We ran HSE06-D3(BJ)//r²SCAN+rVV10 on the etch step (*O)3SiH + HF(g) + NH3(g) → (*O)2SiHF + *OH + NH3(g) (HF breaking the Si-O back bond, with NH3 as the proton's relay) on α-cristobalite SiO2(101) with 4.9 Si-H per nm² (1.63 nm² cell) (remark: not checked against measurements; a better way to the gas may need less) and found that its desorption energy of the gas-phase product is 0.61 eV.

We ran r²SCAN+rVV10 on the etch step (*Ge)SiCl3 + Cl(g) → *Ge• + SiCl4(g) (Cl• breaking the last Si-Ge back bond, from the Si side; once the site has reacted with 2 Cl2; Ge in place of three of the site's Si neighbours) on Si(100)-(2×1):Cl with one Cl on each dimer atom (1.18 nm² cell) (remark: not checked against measurements; includes the strain of a crowded layer; other bonds change too) and found that its product desorption energy is 0.32 eV.

When the reaction AsH3(g) + Cl* → AsH2* + HCl(g) (exchange with a surface group; the two bonds swap partners) at a surface Ge atom next to Si on Cl:Si(001)-2×1 (2.36 nm² cell) is calculated with RPBE//r²SCAN+rVV10 (remark: not checked against measurements; includes a rearrangement after desorption), the desorption energy of the gas-phase product is -0.97 eV.

When the reaction O-H* + AlEt3 → O-AlEt2* + C2H6 (first ligand exchange) on hydroxylated m-HfO2(-111) (2.3 terminal OH nm⁻², 2.3 bridging OH nm⁻²) (1.31 nm² cell) is calculated with HSE06-D3(BJ)//r²SCAN+rVV10 (remark: not checked against measurements; includes a rearrangement after desorption; other bonds change too), the desorption energy of the gaseous product is -0.61 eV.

We ran ωB97M-V//r²SCAN+rVV10 on the etch step *OH + *OH → *O + H2O(g) (H2O forming from OH and a neighbouring OH; once the site has reacted with 2 HBr) on clean SrO-terminated (001) surface of tetragonal SrTiO3 (1.21 nm² cell) (remark: not checked against measurements; the product is barely a minimum) and found that its product desorption energy is 1.05 eV.

We ran rev-vdW-DF2//r²SCAN+rVV10 on the reaction O-H* + HfCp(NMe2)3 → O-Hf(C5H5)(NMe2)2* + HNMe2 (first ligand exchange) on hydroxylated monoclinic ZrO2(001), with 7.5 bridging OH per nm² (1.07 nm² cell) (remark: not checked against measurements; includes a rearrangement after desorption) and found that its desorption energy of the gas-phase product is -0.18 eV.

We ran HSE06-D3(BJ)//r²SCAN+rVV10 on the etch step *NH2 + *NH → *N + NH3(g) (NH3 forming from NH2 and a neighbouring NH; once the site has reacted with 3 HCl) on adsorbate-free β-Si3N4(0001) (1.50 nm² cell) (remark: not checked against measurements; the surface is metastable, as it has a lower form) and found that its product desorption energy is 2.22 eV.